Computed values

Compound; Functional; Remark; Electronic permittivity of the film along the normal
Si₂N₂O (010) on Nb (100); r2SCAN+rVV10; this method missed its lab check; 3.27
orthorhombic SrZrO₃ (101) on Pd (100); r2SCAN+rVV10; this method missed its lab check; 4.28
LaOF (101) on Ir (111); r2SCAN+rVV10; this method missed its lab check; 3.42
CaF₂ (110) on Ta (110); r2SCAN+rVV10; this method missed its lab check; 2.21